DFT results

| crystal | case | method | remark | Al 2p3/2 core-level shift with respect to the substrate line [eV] |
|---|---|---|---|---|
| pristine α-Al2O3(0001) | surface Al atom (bonded to 3 O, and to Cl of the adsorbate; 0.4 Å above the adsorbate-free surface's top heavy atom; Al-O 1.72 to 1.75 Å, Al-adsorbate Cl 2.28 Å; one of 3 alike) beside the adsorbed product of the step SiCl3* → SiCl2* + Cl* (earlier: Si2Cl6 dissociates at its bond to SiCl3; SiCl3 = trichlorosilyl), coverage 0.73 per nm² | PBEsol ΔSCF on r2SCAN+rVV10 geometries | its lab check passed, but had no case like this; the product may have lower forms | -0.16 |
| bare AlN(10-10) | surface Al atom (bonded to 3 N, and to Cl of the adsorbate; 0.1 Å below the adsorbate-free surface's top heavy atom; one of 2 alike) beside intact adsorbed Si2Cl6, coverage 1.08 per nm² | HSE06 ΔSCF on r2SCAN+rVV10 geometries | its lab check passed, but had no case like this; at best metastable, as a reacted form is lower | 0.77 |